First-principles data

compound & symmetry & functional & refractive index n_a at 589 nm & n_b(589 nm) & n (E ∥ c, λ = 589 nm) \\
\hline
LiCmTi₂O₆ & Pmc2₁ & r2SCAN shifted to the HSE06 gap & 2.24 & 2.29 & 2.21 \\
olivine iron thiosilicate & - & r2SCAN shifted to the HSE06 gap & 2.80 & 2.83 & 2.83 \\